Computed values

| crystal | method | remark | band offset VBM(film) − VBM(substrate) [eV] | band offset CBM(film) − CBM(substrate) [eV] |
|---|---|---|---|---|
| I4/mmm Rb2HgO2(101) on P63/mmc MoTe2(0001) | r²SCAN+rVV10 with HSE06 band edges | - | 0.180 | 2.36 |
| cubic TiPtSn(110)/trigonal Si$_{3}$N$_{4}$(10$\bar{1}$0) heterostructure | r²SCAN+rVV10 with HSE06 band edges | - | 1.61 | -3.32 |
| P63/mmc SrIn2P2(0001) on F-43m GaAs(111)A, fit 2 | r²SCAN+rVV10 with HSE06 band edges | - | 0.336 | 0.0326 |
| orthorhombic Ba$_{2}$In$_{2}$O$_{5}$(100)/cubic BaSnO$_{3}$(100) heterostructure | r²SCAN+rVV10 with HSE06 band edges | - | 2.19 | 1.78 |
| P-3m1 SrZn2P2(0001) on Fm-3m HfO2(111) | r²SCAN+rVV10 with HSE06 band edges | - | 3.69 | -0.298 |
| I-42m Ag2BaGeS4(100) on P63/mmc BaAgP(0001) | r²SCAN+rVV10 with HSE06 band edges | - | -1.42 | -0.524 |
| cubic CdTe(110)/tetragonal AlGaAs$_{2}$(112) [zincblende (110)] heterostructure | r²SCAN+rVV10 with HSE06 band edges | - | -0.193 | -0.651 |
| B1 KF(100)/cubic BaSe(100) heterostructure | r²SCAN+rVV10 with HSE06 band edges | - | -4.24 | 1.49 |
| zinc-blende BN(110)/cubic Y$_{2}$O$_{3}$(110) heterostructure | r²SCAN+rVV10 with HSE06 band edges | - | 1.14 | 1.25 |
| P212121 BeO2H2(001) on Fd-3m Ge(100) | r²SCAN+rVV10 with HSE06 band edges | - | -4.99 | 1.95 |
| Fd-3m Ge(100) on P63mc BeO(11-20), fit 2 | r²SCAN+rVV10 with HSE06 band edges | - | 4.56 | -4.36 |
| cubic Si(110)/tetragonal BaTiO$_{3}$(100) heterostructure | r²SCAN+rVV10 with HSE06 band edges | - | 2.42 | 0.253 |
| rhombohedral KErTe$_{2}$(10$\bar{1}$1)/cubic InP(110) heterostructure | r²SCAN+rVV10 with HSE06 band edges | 4f levels left out | 0.209 | 0.473 |
| monoclinic Y$_{2}$Si$_{2}$O$_{7}$(110)/rhombohedral InF$_{3}$(10$\bar{1}$1) heterostructure | r²SCAN+rVV10 with HSE06 band edges | - | 2.87 | 3.05 |
| tetragonal SrS$_{2}$(100)/hexagonal SrCuAs(0001) heterostructure, coincidence cell 3 | r²SCAN+rVV10 with HSE06 band edges | - | -1.60 | 0.247 |
| rhombohedral TlBiS$_{2}$(0001)/rhombohedral GeSb$_{2}$Te$_{4}$(0001) heterostructure | r²SCAN+rVV10 with HSE06 band edges | - | 0.175 | 0.344 |
| cubic PbS(111)/cubic GaAs(111)B heterostructure, coincidence cell 3 | r²SCAN+rVV10 with HSE06 band edges | - | -0.493 | -1.35 |
| cubic La$_{2}$O$_{3}$(110)/cubic Cu$_{3}$TaSe$_{4}$(110) heterostructure | r²SCAN+rVV10 with HSE06 band edges | - | -1.18 | 1.34 |
| rhombohedral Sb$_{2}$Te$_{3}$(0001)/fluorite-type RaF$_{2}$(111) heterostructure | r²SCAN+rVV10 with HSE06 band edges | - | 3.86 | -3.73 |
| tetragonal CdZnTe$_{2}$(100) [zincblende (110)]/cubic ScPtSb(110) heterostructure | r²SCAN+rVV10 with HSE06 band edges | - | -1.48 | -0.731 |
| R-3m KSmS2(10-14) on P21/c SrBiO3(10-1) | r²SCAN+rVV10 with HSE06 band edges | 4f levels left out | -0.0321 | 1.97 |
| orthorhombic CsCuO(110)/hexagonal InGaO$_{3}$(0001) heterostructure | r²SCAN+rVV10 with HSE06 band edges | - | 3.20 | 2.09 |
| I4/mmm Ca4Bi2O(001) on Fm-3m Ar(100) | r²SCAN+rVV10 with HSE06 band edges | - | 8.00 | -1.49 |
| Fm-3m ZrO2(111) on Fm-3m HfO2(111) | r²SCAN+rVV10 with HSE06 band edges | - | -0.135 | -0.571 |